Computed values

With PET-MAD-S 1.6 (machine-learned potential), we obtain for rhombohedral NaTlO2 in R-3m (-3% biaxial (0001) strain at constant perpendicular cell length) a total energy per atom referenced to zero strain of 20.42 meV atom⁻¹ and a mean biaxial stress (tension positive) of -8.727 GPa. With PET-OMat-S (machine-learned potential), we obtain for alpha-elemental boron (-3% isotropic strain within the (0001) plane) a total energy per atom referenced to zero strain of 23.19 meV atom⁻¹ and a mean biaxial stress (tension positive) of -18.14 GPa. Calculations on fluorite-type AuGa2 (-1.5% isotropic strain within the (001) plane) with PBEsol (remark: doubtful) yield a total energy per atom referenced to zero strain of 2.046 meV atom⁻¹. Calculations on rock-salt NaCl in Fm-3m (uniaxial [110] strain of +1.6%) with PBEsol yield a total energy per atom referenced to zero strain of 0.429 meV atom⁻¹ and an applied uniaxial stress (σ > 0 for tension) of 0.547 GPa.